First-principles data

According to transition-state theory on optB88-vdW//r2SCAN+rVV10, the reaction Ru(tmm)(CO)3 → C7H5O3Ru* + H* (by C-H scission; Ru(tmm)(CO)3 = tricarbonyl(trimethylenemethane)ruthenium) at a full inhibitor layer of FC6H4NH2 (bound by FC6H4NH2 → C6H5NF* + ½ H2; 2.5 per nm²), less one molecule per cell, on Ru (0001), bare (1.57 nm² periodic slab, gas held at 10 Pa) (remark: not checked against measurements; from a constrained structure, not a true saddle; the rate leaves out the wait in a deeper state, so may be far too fast; the top may be a constrained point on the way into the layer; with estimated vibrations) has a log10 of the net rate per site in s⁻¹, ignoring competing reactions (150 °C) of -2.0, a log10 of the net rate per site in s⁻¹, ignoring competing reactions (250 °C) of -2.0 and a log10 of the net rate per site in s⁻¹, ignoring competing reactions (350 °C) of -1.9.

According to transition-state theory on r2SCAN+rVV10, H2 adsorbed on noncrystalline HfO2 having OH at an areal density of 6.7 per nm², plus the surface species produced by O-H* + Ru(PhEt)(Et-chd) → O-Ru(PhEt)(Et-chd·H)* (1.19 nm² periodic slab, gas held at 10 Pa) (remark: not checked against measurements; one patch of a glass that a learned potential made; the precursor's own reaction is doubtful) has a log10 of the equilibrium fractional coverage by the intact molecule, ignoring reactions (250 °C) of -7.7.

According to r2SCAN+rVV10, the reaction [C6H6N]* + AlCl3 → Cl* + [C6H6N]AlCl2* at a full inhibitor layer of aniline (bound by aniline → C6H6N* + ½ H2; 2.7 per nm²) on W (110), bare (1.48 nm² surface unit cell) has a reacting Al-N distance at the transition state of 2.85 Å, a reacting Al-Cl distance at the transition state of 3.39 Å, a reacting Cl-W distance at the transition state of 3.27 Å and a reacting N-W distance at the transition state of 3.29 Å.

At the transition-state theory on rev-vdW-DF2//r2SCAN+rVV10 level, the reaction [C7H18NO2Si]* + Ru(tmm)(CO)3 → [C7H18NO2Si]Ru(tmm)(CO)2* + CO (Ru(tmm)(CO)3 = tricarbonyl(trimethylenemethane)ruthenium) at a full inhibitor layer of (3-aminopropyl)triethoxysilane (bound by APTES + H* → SiC7H18NO2* + C2H6O; 0.7 per nm²) on methylated a-SiO2 (SiOCH model) with 2.8 Si-CH3 and 1.4 OH per nm² (1.45 nm² periodic slab, gas held at 10 Pa) (remark: not checked against measurements; one patch of a glass that a learned potential made; the slab may have a lower form; with estimated vibrations) shows a Arrhenius activation energy of desorption of the gaseous product (250 °C) of 0.14 eV and a log10 of the rate constant of desorption of the gaseous product in s⁻¹ (250 °C) of 12.6.

According to rev-vdW-DF2//r2SCAN+rVV10, (ethylcyclopentadienyl)(pyrrolyl)ruthenium adsorbed on a full inhibitor layer of butanethiol (bound by BuSH → C4H9S* + ½ H2; 6.1 per nm²) on bare Cu(111) (1.48 nm² cell) (remark: not checked against measurements) has a molecular adsorption energy (negative if bound) of -0.37 eV.

At the transition-state theory on rev-vdW-DF2//r2SCAN+rVV10 level, the reaction Mo(cht)(CO)3 → Mo(cht)(CO)2* + CO* (and then CO leaves to the gas; Mo(cht)(CO)3 = tricarbonyl(cycloheptatriene)molybdenum) at a full inhibitor layer of ethanol (bound by EtOH → C2H5O* + ½ H2; 6.7 per nm²) on bare TiN(100) (1.78 nm² cell, gas at 10 Pa) (remark: not checked against measurements; a higher saddle may lie on the way; from a constrained structure, not a true saddle; with estimated vibrations) shows a log10 of the reverse rate constant in s⁻¹ (250 °C) of 6.0 and a log10 of the reaction probability per collision (250 °C) of -27.4.